First-principles data

formula; space group; case; functional; minimum optical phonon frequency ω_min at the Γ point (imaginary modes negative) [cm⁻¹]
TiPtSi; Pnma, orthorhombic; -; DFT-PBEsol; 77.85
In7N2P3As2; Cm, monoclinic; -; GFN1-xTB (tight binding); 17.61
Ag12Sn3Sb; Pmm2; -; PET-OMat-S (machine-learned potential); 25.27
NbRu; P4/mmm; -; PW91; 108.8
Na2TiMoO6; Pmm2; -; PET-OMat-S (machine-learned potential); -155.0
wurtzite CdTe; P63mc; at 0.5 GPa; DFT-PBE; 27.64
K2NiO2; I4/mmm, tetragonal; -; DFT-PBEsol; 91.02
ThHg2; P63/mmc; -3.6% biaxial strain in the (10-10) plane; MACE-MPA-0 (machine-learned potential); 42.96
ScNbO4; P-4m2, tetragonal; at 16 GPa; DFT-PBE; -120.9
AlWMoNi; F-43m; -; MACE-MPA-0 (machine-learned potential); 57.35
BaCaTi2O6; Fm-3m, cubic; biaxially strained by +3% in the (110) plane; rigid-ion Morse (force field); 13.51
Ca3P4; Fdd2, orthorhombic; -; PET-OMAD-S+D3(BJ) (machine-learned potential); 95.53